First-principles data

When the (110) surface of rock-salt InN [Fm-3m] (11.7 Å film) is calculated with GGA-PBE, the surface energy per unit area is 1.4 J/m^2. When the (100) surface of MnP-type ZrTe [Pnma] (11.1 Å film) is calculated with GGA-PBE, the surface energy per unit area is 1.3 J/m^2. When the (100) surface of tetragonal Ga$_{2}$Ta$_{3}$ [P4/mbm] (film thickness 6.8 Å) is calculated with RPBE (remark: doubtful: it includes the strain energy of another functional's geometry), the surface energy per unit area is 2.4 J/m^2. We ran PBE+D3(BJ) on the (11$\bar{2}$0) surface of rhombohedral BiP [R3m] (film thickness 6.1 Å) (remark: doubtful: it includes the strain energy of another functional's geometry) and found that its surface energy per unit area is 0.9 J/m^2.